Computed values

compound & space group & case & theory & remark & ¹⁴N principal hyperfine coupling constant (smallest in magnitude) [MHz] & principal component of A(¹⁴N) with the second-largest magnitude [MHz] & A(¹⁴N) principal value (largest in magnitude) [MHz] & part of the ¹⁴N hyperfine constant a$_{iso}$ due to core-electron spin polarization [MHz] \\
\hline
AlN & - & substitutional zinc on the aluminum site paired with substitutional magnesium on the aluminum site, charge +1, spin 3/2, about C1 symmetry, nucleus: N with 3 Al at 1.88 to 1.92 Å and 1 Zn at 2.02 Å, 6.11 Å from the atom with the most spin & HSE06 & the ground state is unsure & -1.78 & -2.61 & 17.7 & -7.00 \\
wurtzite GaN & P63mc & Ca on Ga's site next to Ca on Ga's site, charge -1, spin 1/2, about Cs symmetry, nucleus: N with 4 Ga at 1.93 to 1.96 Å, 2.94 Å from the atom with the most spin, mean of 2 alike & HSE06 & - & 1.50 & 1.52 & 8.41 & -2.18 \\